DFT (PBE) gives FeGa2Zr6 [P-62m, No. 189] a computed energy band gap of 0.00 eV.

PBEsol+DMFT at 600 K gives MnO2 [Fd-3m, No. 227] (double counting: following, kelvin: 600) a share of the density of states projected onto magnetic ions at the poorer gap edge in dynamical mean-field theory (0 if there is no gap or a wide band sets it) of 57 %.

r2SCAN+rVV10 gives Br4INbXe [P-1, No. 2] (spin-restricted) a K_0 of 8 GPa.

r2SCAN+rVV10 gives CsS3ScZn [Cmcm, No. 63] a volumetric mass density of 3.82 g/cc, an energy above the convex hull of competing phases of -18 meV/atom and a cohesive energy per atom of 4.35 eV/atom.

a learned potential, on a structure that the potential relaxed and DFT didn't gives BiFePbS4 [Pnma, No. 62] a volume after relaxation with a machine-learning interatomic potential instead of DFT of 24.18 Å3/atom, an E_f (MLIP energy and geometry, not DFT-relaxed) of -0.290 eV/atom and a MLIP energy above competing phases (MLIP-relaxed structure, no DFT relaxation) of 186 meV/atom.

hybrid DFT (HSE06) predicts that BaHfTe3 [Pnma, No. 62] has a computed minimum direct band gap of 0.37 eV.

DFT (r2SCAN) gives Ca2BN2(N3) [P4/mmm] a volumetric mass density of 2.40 g/cc, an energy above the convex hull of competing phases of 138 meV/atom and a cohesive energy per atom of 5.04 eV/atom.

DFT (r2SCAN) predicts that Cs2O4Os [P-62m, No. 189] has an E_f of -1.54 eV/atom.